## LiLaPtSn in F-43m, Ni substituting for Pt, 1 in 8
PET-OMat-S (machine-learned potential) results
substitution energy E_sub: 1.22 eV

## W2B in I4/mcm, Ga substituting for W, 1 in 16
OFR2 results
remark: doubtful: it includes the strain energy of another functional's geometry
substitution energy E_sub: 1.34 eV

## FeScSi in P4/nmm, tetragonal, substitutional cobalt impurity at the iron site, 1-in-8 replacement
DFT-PBEsol results
substitution energy E_sub: -0.43 eV

## ordered InAs₀.₈₇₅Sb₀.₁₂₅ in P4̄m2, tetragonal, substitutional silicon impurity at the indium site (next to 3 As and 1 Sb), 1-in-16 replacement
DFT-PBEsol results
substitution energy E_sub: 1.01 eV

## Sn₂AgLa₅ in I4/mmm, tetragonal, substitutional lithium impurity at the silver site, 1-in-4 replacement
r2SCAN+rVV10+SOC results
substitution energy E_sub: -0.13 eV

## Mn₃CrMo₂ in R3̄m, rhombohedral, substitutional nickel impurity at the chromium site, 1-in-4 replacement
BLYP results
remark: doubtful: it includes the strain energy of another functional's geometry
substitution energy E_sub: 0.06 eV

## Ca3SiO in Imma, Pt substituting for Ca (11-fold site), 1 in 18
r2SCAN+rVV10 results
substitution energy E_sub: 1.58 eV

## D019 WIr3 in P63/mmc, Pt substituting for W, 1 in 6
DFT-r2SCAN results
substitution energy E_sub: 2.06 eV

## TaInMn₂O₆ in R3, rhombohedral, substitutional fluorine impurity at the oxygen site (site 1 of 2), 1-in-24 replacement
DFT-PBEsol results
substitution energy E_sub: 0.94 eV

## ordered Cd₀.₅Zn₀.₅Te in P1, triclinic, substitutional lithium impurity at the zinc site (site 1 of 3), 1-in-6 replacement
r2SCAN+SOC results
remark: doubtful: it includes the strain energy of another functional's geometry
substitution energy E_sub: -0.25 eV

## Cd₂Mg₂S₃Se in P3m1, trigonal, substitutional iodine impurity at the sulfur site (site 2 of 3), 1-in-12 replacement
PET-OMat-S (machine-learned potential) results
substitution energy E_sub: 1.35 eV

## In2AsSb in P1, Sn substituting for Sb (site 1 of 2), 1 in 8
DFT-HSE06 results
substitution energy E_sub: 1.21 eV

## Rh3CuGa4 in C2/m, Ir substituting for Rh (12-fold site), 1 in 12
DFT-PBEsol results
substitution energy E_sub: 0.51 eV

## GaInCa₂N₂ in P4mm, tetragonal, substitutional aluminum impurity at the gallium site, 1-in-4 replacement
DFT-HSE06 results
substitution energy E_sub: -0.27 eV

## GaTi₂C in R3m, rhombohedral, substitutional silicon impurity at the carbon site, 1-in-7 replacement
DFT (LDA) results
remark: doubtful: it includes the strain energy of another functional's geometry
substitution energy E_sub: 3.12 eV

## AgCl in R3m, S substituting for Cl (site 2 of 4), 1 in 16
DFT (LDA) results
remark: doubtful: it includes the strain energy of another functional's geometry
substitution energy E_sub: 1.05 eV

## hexagonal ZnTe in P6₃mc, hexagonal, substitutional silver impurity at the zinc site, 1-in-18 replacement
DFT-HSE06 results
substitution energy E_sub: 1.73 eV

## CuLaS₂ in P2₁/c, monoclinic, substitutional selenium impurity at the sulfur site (3-fold site), 1-in-16 replacement
DFT-PBEsol results
substitution energy E_sub: 0.32 eV

## m-VLaO₄, substitutional arsenic impurity at the oxygen site (site 1 of 4), 1-in-16 replacement
DFT-r2SCAN results
substitution energy E_sub: 6.35 eV

## Sr2Mg3Ag2 in C2/m, Au substituting for Mg (next to 4 Ag and 2 Mg), 1 in 12
PET-OMat-S (machine-learned potential) results
substitution energy E_sub: -0.76 eV

## Ga₄Zn₃PtSr₂ in C222, orthorhombic, substitutional aluminum impurity at the zinc site (5-fold site), 1-in-9 replacement
BEEF-vdW results
remark: doubtful: it includes the strain energy of another functional's geometry
substitution energy E_sub: 0.06 eV

## ilmenite-type SnZnO₃ in R3̄, rhombohedral, substitutional rhodium impurity at the zinc site, 1-in-8 replacement
DFT-r2SCAN results
remark: doubtful: a missing or small moment may come from starting with too little spin, or none
substitution energy E_sub: 3.45 eV

## monoclinic NbTe₂, substitutional sodium impurity at the niobium site (site 2 of 2), 1-in-9 replacement
DFT-PBEsol results
substitution energy E_sub: 1.72 eV

## Al₂C in P3̄m1, trigonal, substitutional tin impurity at the aluminum site, 1-in-18 replacement
DFT (LDA) results
remark: doubtful: it includes the strain energy of another functional's geometry
substitution energy E_sub: 1.50 eV